Computed values

hybrid DFT (HSE06) run on monoclinic zirconium dioxide, niobium-silicon pair (Nb_Zr–Si_Zr), charge 0, spin 1/2, about C1 symmetry, nucleus: Nb with 7 O at 2.00 to 2.51 Å, part of the defect and with the most spin (remark: transition-metal guests' couplings missed their lab check; much of the isotropic part may be the PAW potential's error; the PAW potential put a test molecule's isotropic part far off; the orbital term is left out, and may be large) finished: smallest-magnitude ⁹³Nb A-tensor eigenvalue = -66.2 MHz, principal component of A(⁹³Nb) with the second-largest absolute value = -283 MHz, ⁹³Nb HFC principal value (largest in magnitude) = -428 MHz, core-polarisation contribution to A_iso(⁹³Nb) = -47.5 MHz
r²SCAN+rVV10//rev-vdW-DF2 run on the reaction Ru(chd)(CO)3* → Ru(chd)(CO)2* + CO* on Al-terminated RuAl(100) precovered with 1.9 CH3CH(CH2)CH3 per nm², 1.61 nm² cell, chd: 1,3-cyclohexadiene (remark: the same calculation in rev-vdW-DF2 missed its lab check on clean surfaces' barriers; DFT didn't follow the whole path) finished: barrier height from the adsorbed reactant to the transition state = 0.34 eV, ΔEa,app (covered − clean), with gas-phase reference states = -0.19 eV
DFT (r2SCAN) run on amorphous GaZnO_x (Ga/Zn = 1/2), Ga atom (bonded to 4 O; 2.46 Å from the defect) at interstitial H (charge -1; as H on metal; nearest metals Zn at 1.6 Å, Zn at 2.0 Å, Zn at 2.4 Å, Ga at 2.5 Å and Ga at 2.9 Å) (remark: not checked against measurements; a learned potential made the glass; usually not the lowest form at this charge; includes a lasting rearrangement of the glass; without the cell's charged background, about 0.2 eV higher per unit of positive charge; with the core hole its sign may differ) finished: ΔEB(Ga 1s, initial state) with respect to the pristine-film Ga average = -0.10 eV, initial-state Ga 1s core-level shift (CLS) from the same atom's binding energy in the pristine structure = -0.22 eV
rev-vdW-DF2//r²SCAN+rVV10 run on pristine Si(001)(2×1), reaction SiH3Cl(g) → SiH2Cl* + H* (dissociative adsorption) at facing atoms of two dimer rows (bare Si and bare Si), A_cell = 2.36 nm² (remark: not checked against measurements) finished: reactant adsorption energy (negative if bound) = -0.53 eV
LAK on r²SCAN geometries run on Al-site-doped AlN (P63mc, [Ge]/([Ge]+[Al]) = 6.25%, N_Ge = 3.0×10²¹ cm⁻³), periodic neutral impurities, r2SCAN lattice of the undoped host, spin-orbit coupling neglected (remark: not checked against measurements; its carriers are neither clearly free nor bound) finished: total spin moment per impurity = 0.61 Bohr magnetons, atom-resolved magnetic moment M(Ge) = 0.19 Bohr magnetons, magnetic moment on the ligands of Ge = 0.26 Bohr magnetons
rev-vdW-DF2 run on (101)-oriented alpha-cristobalite SiO2 with 4.9 Q3 Si-OH surface sites per nm², band of the O-H stretch of hydrogen-bonded OH bonded to Si (the lower in wavenumber of 2 such; one mode per cell) at the reacting site after the step O-SiMe3* + ZrCp(NMe2)3 → O-Zr(C5H5)(NMe2)2* + SiMe3(NMe2) (earlier: SiMe3(NMe2) binds at O-H and loses NMe2 as HNMe2), 1.6 nm² per periodic cell (remark: the product may have lower forms) finished: mean bond distance of the stretching bonds = 1.041 Å
HSE06 on r²SCAN geometries run on amorphous InZnO_x (In/Zn = 1/3), Zn atom (bonded to 5 O and 1 H; to 5 O without the defect; 1.77 Å from the defect) at interstitial H (charge -1; as H on metal; nearest metals Zn at 1.7 Å, Zn at 1.8 Å, Zn at 2.4 Å, Zn at 3.0 Å and Zn at 3.3 Å) (remark: such values missed their lab check; a learned potential made the glass; it may ionize in a larger cell; usually not the lowest form at this charge) finished: ⁶⁷Zn NQCC (C_Q) = 10.7 MHz
transition-state theory with Eckart tunneling on ωB97M-V//ωB97X-D3(BJ) run on gas-phase abstraction Pt(MeCp)(CH3)3 + O → Pt(MeCp)(CH2)(CH3)2 + OH (remark: not checked against measurements) finished: log10 of the ratio of reaction rate to collision rate at 100 °C in the high-pressure limit = -3.4, log10 of the ratio of reaction rate to collision rate at 200 °C in the high-pressure limit = -3.4, log10 of the ratio of reaction rate to collision rate at 300 °C in the high-pressure limit = -3.3, log10 of the ratio of reaction rate to collision rate at 400 °C in the high-pressure limit = -3.3